Calculated properties

transition-state theory on r2SCAN+rVV10 (no better than guessing on published processes) gives the initial uptake of tricarbonyl(trimethylenemethane)ruthenium after the inhibitor 1,2,4-triazole (100 Pa; a full layer wherever it stays) on bare Ru(0001) versus methylated amorphous SiO$_2$ (a model of SiOCH), with 2.8 Si-CH$_3$ and 1.4 OH per nm² (partial pressure of the precursor: 10 Pa) (remark: this method missed its lab check on sticking probabilities; first steps on ideal surfaces, not a film's selectivity; one patch of a glass that a learned potential made; the limits are for a further step that takes 1 s or no time; the slab may have a lower form; this approach missed its lab check on selectivity; uptake on Ru(0001) may be too high; uptake on SiOCH may be too low) a lower limit of log10 of the uptake rate on Ru(0001) over that on SiOCH (250 °C) of 3.1, a lower limit of log10 of the uptake rate on Ru(0001) over that on SiOCH (350 °C) of 0.5, a upper limit of log10 of the uptake rate on Ru(0001) over that on SiOCH (250 °C) of 4.5 and a upper limit of log10 of the uptake rate on Ru(0001) over that on SiOCH (350 °C) of 6.3.